DFT results

We ran rVV10 on the Ag$_{\mathrm{Mo}}$ defect in alpha-MoO$_3$ (Pnma) (25% Ag) and found that its cell spin magnetic moment is 2.936 μ_B and its maximum local spin moment is 0.941 μ_B.
We ran PBEsol on a neutral Cl vacancy (next to 1 Mn) in Fr2MnCl4 (I4/mmm) (28-atom cell) (remark: doubtful) and found that its cell spin magnetic moment is 0.044 μ_B and its maximum local spin moment is 4.230 μ_B.
We ran r2SCAN+rVV10 on the Nb$_{\mathrm{Cr}}$ defect (site 2 of 2) in ScAgCr$_2$O$_8$ (I-4m2) (1 in 6) and found that its cell spin magnetic moment is 1 μ_B and its maximum local spin moment is 0.283 μ_B.
We ran HSE06 on the As$_{\mathrm{O}}$ defect (next to 1 Sn) in Ruddlesden-Popper Ba$_2$SnO$_4$ (1 in 20) and found that its cell spin magnetic moment is 1 μ_B and its maximum local spin moment is 0.473 μ_B.
We ran PBEsol on the Pt$_{\mathrm{Au}}$ defect in K$_5$AuO$_2$Te (P4/mmm) (1 in 4) and found that its cell spin magnetic moment is 1 μ_B and its maximum local spin moment is 0.421 μ_B.
When the Ni$_{\mathrm{Cu}}^{0}$ defect in CoNiCuSi (F-43m) (32-atom cell) is calculated with r2SCAN (remark: doubtful), the cell spin magnetic moment is 10.6 μ_B.
We ran PBEsol on the B$_{\mathrm{i}}^{0}$ defect in InAl$_2$B$_3$N$_6$ (Cm) (36-atom cell) (remark: doubtful: the moment doesn't fit the electron count, so bands are partly filled on this k-mesh) and found that its cell spin magnetic moment is 0.700 μ_B and its maximum local spin moment is 0.062 μ_B.
When the Ag$_{\mathrm{Mg}}$ defect in Li$_2$MgCdBi$_2$ (P-4m2) (1 in 4) is calculated with AM05 (remark: doubtful), the cell spin magnetic moment is 0.001 μ_B and the maximum local spin moment is 0.000 μ_B.
We ran r2SCAN+D4 on As substituting for Se in NaSe (P63/mmc) (1 in 16) and found that its cell spin magnetic moment is 1 μ_B and its maximum local spin moment is 0.318 μ_B.
We ran MS0 on the V$_{\mathrm{S}}^{0}$ defect in thiospinel Sc$_2$MnS$_4$ (28-atom cell) (remark: not the ground state; doubtful: the moment doesn't fit the electron count, so bands are partly filled on this k-mesh) and found that its cell spin magnetic moment is 18.15 μ_B and its maximum local spin moment is 4.388 μ_B.
When La substituting for Ca in Ca2NI (P63/mmc) (1 in 16) is calculated with HSE06 (remark: doubtful), the cell spin magnetic moment is 0.500 μ_B and the maximum local spin moment is 0.050 μ_B.
When the Bi$_{\mathrm{S}}$ defect in tetragonal AgInS$_2$ (1 in 16) is calculated with r2SCAN, the cell spin magnetic moment is 1 μ_B and the maximum local spin moment is 0.314 μ_B.
We ran SCAN+rVV10 on the P$_{\mathrm{Si}}$ defect (site 6 of 8) in Sn$_3$GeSi$_8$ (P3m1) (1 in 24) (remark: doubtful) and found that its cell spin magnetic moment is 0.333 μ_B and its maximum local spin moment is 0.010 μ_B.
When the Na$_{\mathrm{Mo}}$ defect in 2H-MoSe$_2$ (1 in 8) is calculated with r2SCAN+rVV10 (remark: doubtful: the moment doesn't fit the electron count, so bands are partly filled on this k-mesh), the cell spin magnetic moment is 2.745 μ_B and the maximum local spin moment is 0.550 μ_B.
When the Ru$_{\mathrm{Fe}}$ defect in CuFeI$_4$ (C2) (1 in 6) is calculated with LDA (remark: doubtful: a missing or small moment may come from starting with too little spin, or none), the cell spin magnetic moment is 3.999 μ_B.
We ran PBEsol+SOC on the Vac$_{\mathrm{Y}}^{0}$ defect (site 1 of 2) in Y$_2$VAsO$_8$ (I-4m2) (36-atom cell) and found that its cell spin magnetic moment is 3 μ_B, its maximum local spin moment is 0.400 μ_B and its largest absolute orbital contribution to an atom's magnetic moment is 0.003 μ_B.
When a neutral Ti vacancy (site 1 of 2) in ZrTi3O8 (P-4m2) (48-atom cell) is calculated with optPBE-vdW, the cell spin magnetic moment is 3.998 μ_B and the maximum local spin moment is 0.640 μ_B.
We ran r2SCAN on the S$_{\mathrm{F}}$ defect in Ag$_2$H$_2$OFI (P2$_1$) (1 in 4) and found that its cell spin magnetic moment is 1 μ_B and its maximum local spin moment is 0.316 μ_B.
When a neutral B vacancy (site 2 of 2) in ErAl3B4O12 (R32) (40-atom cell) is calculated with TASK, the cell spin magnetic moment is 9 μ_B and the maximum local spin moment is 2.918 μ_B.
We ran vdW-DF2 on the Ru$_{\mathrm{Pt}}$ defect in FePt$_2$Ni (P4/mmm) (1 in 16) (remark: doubtful) and found that its cell spin magnetic moment is 35.07 μ_B.
When the O$_{\mathrm{F}}$ defect in rutile MgF$_2$ (P4$_2$/mnm) (12.5% O) is calculated with mBJ, the cell spin magnetic moment is 1 μ_B and the maximum local spin moment is 0.780 μ_B.
We ran PBEsol on the V$_{\mathrm{Fe}}^{0}$ defect in Fe$_2$Co (I4/mmm) (27-atom cell) (remark: doubtful) and found that its cell spin magnetic moment is 59.41 μ_B.
We ran PBEsol on the Hf$_{\mathrm{Co}}$ defect in hcp Co (1 in 36) (remark: doubtful) and found that its cell spin magnetic moment is 53.31 μ_B.
We ran TM on the Cl$_{\mathrm{O}}$ defect (6-fold site) in Ba$_2$Lu$_2$O$_5$ (P4/mmm) (1 in 20) (remark: doubtful) and found that its cell spin magnetic moment is 0.111 μ_B and its maximum local spin moment is 0.011 μ_B.
When the V$_{\mathrm{Zr}}^{0}$ defect in FeZrF$_6$ (Fm-3m) (32-atom cell) is calculated with r2SCAN+rVV10 (remark: doubtful: the smearing may have much effect on the result), the cell spin magnetic moment is 19.42 μ_B and the maximum local spin moment is 4.080 μ_B.
We ran optPBE-vdW on Ca substituting for Sr in Sr2FeAuO6 (R-3) (1 in 6) (remark: not the ground state; doubtful: the moment doesn't fit the electron count, so bands are partly filled on this k-mesh) and found that its cell spin magnetic moment is 13.16 μ_B and its maximum local spin moment is 3.316 μ_B.
When the F$_{\mathrm{i}}^{0}$ defect in Rb$_2$CrF$_5$ (P4/mmm) (32-atom cell) is calculated with r2SCAN (remark: doubtful), the cell spin magnetic moment is 0.000 μ_B and the maximum local spin moment is 2.318 μ_B.
We ran vdW-DF-C09 on the Ag$_{\mathrm{Mg}}$ defect in sodalite-type Mg$_4$P$_6$N$_{12}$S (12.5% Ag) and found that its cell spin magnetic moment is 0.999 μ_B and its maximum local spin moment is 0.254 μ_B.
When the Mo$_{\mathrm{Ta}}$ defect in KNaLaTaO$_5$ (P4/nmm) (1 in 4) is calculated with PBEsol+SOC, the cell spin magnetic moment is 0.991 μ_B, the maximum local spin moment is 0.751 μ_B and the largest absolute orbital contribution to an atom's magnetic moment is 0.046 μ_B.
When the Rh$_{\mathrm{Fe}}$ defect in epsilon-FeSi (1 in 32) is calculated with r2SCAN+rVV10, the cell spin magnetic moment is 33.03 μ_B and the maximum local spin moment is 1.812 μ_B.
When Pb substituting for Ga (site 2 of 2) in GaAlB2N4 (P3m1) (25% Pb) is calculated with LDA (remark: doubtful), the cell spin magnetic moment is 0.411 μ_B and the maximum local spin moment is 0.056 μ_B.
When In substituting for Os in Cs2K2OsO4 (C2/m) (1 in 4) is calculated with PBEsol, the cell spin magnetic moment is 5 μ_B and the maximum local spin moment is 0.760 μ_B.